Calculated properties

a PrRuGe(1 0 0) slab (space group P4/nmm, #129) (4.2 Å thin film) was studied in DFT-PBEsol, where its mean distance to the closest neighbouring atom equals 2.473 angstrom, its slab thickness d between the centres of the outermost atoms equals 2.304 angstrom and its shortest interatomic distance equals 2.471 angstrom.

A (001) film of Ba2CuP2O8 (about 13 Å thick, with Se for the outermost O) was studied in DFT-PBEsol, where its mean distance to the closest neighbouring atom equals 1.847 angstrom, its thickness between the outermost atoms equals 13.82 angstrom and its minimum distance d_min from a substitution site to any atom in the rest of the slab equals 2.152 angstrom.